DFT results

Compound  Space group  Method  Electronic DOS in a window of about ±0.4 eV centered on the Fermi energy [states/eV per atom]
CaYIr2Al  C2  DFT (r2SCAN)  0.458
Ta2IrAl3  P63/mmc, no. 194  WC  0.519